DFT results

Cu₄Zn₂Si₂SeS₇ (space group Pm) by PET-OMAD-S (machine-learned potential) -> transverse elastic wave velocity in the polycrystal 2.847 km s⁻¹, elastic-constant Debye temperature T_D 362.7 K
Al₃P₂As (space group I4̄m2) by HSE06 hybrid DFT -> bulk modulus B 86 GPa